Computed values

| formula | system | functional | remark | result |
|---|---|---|---|---|
| gas-phase dissociative ionization e⁻ + SnEtCl3 → SnEtCl2⁺ + Cl + 2 e⁻ | - | ωB97M-V//ωB97X-D3(BJ) | not checked against measurements | thermochemical threshold at 0 K 11.42 eV |
| aqueous reaction HOOCCOOH + Ga(OH)2(NHGa(OH)2(H2O))(H2O) → Ga(OH)2(OC(O)(C(O)(OH)))(H2O) + Ga(OH)2(NH2)(H2O) | undissociated molecules at 1 mol/L in pure water, no explicit solvent | r2SCAN-D4/SMD//B3LYP-D4 | checked against only a few measurements | Δ_rG(25 °C) -34.7 kJ/mol |
| amorphous In-Ga oxide (In:Ga = 3:1) | O atom (neighbours In at 2.00 Å (which has 5 O), In at 2.03 Å (5 O), In at 2.24 Å (6 O), In at 2.62 Å (6 O); 2.72 Å from the defect) at an O vacancy holding one H (charge +1; as H on metal; the missing O was bonded to 3 In; nearest metals In at 2.0 Å, In at 2.1 Å, In at 2.2 Å, In at 3.7 Å and In at 3.7 Å) | r2SCAN ΔSCF | not checked against measurements; a learned potential made the glass; without the cell's charged background, about 0.2 eV higher per unit of positive charge | O 1s chemical shift in binding energy, referenced to the average of all O sites in the defect-free film -0.31 eV |
| amorphous InGaZnO4 (cooled at 3 K/ps) | O atom (bonded to 2 In and 1 Ga at 1.85 to 2.19 Å), defect-free, quenched sample 1 | LAK on r2SCAN geometries | such values missed their lab check; a learned potential made the glass | C_Q(¹⁷O) 3.57 MHz |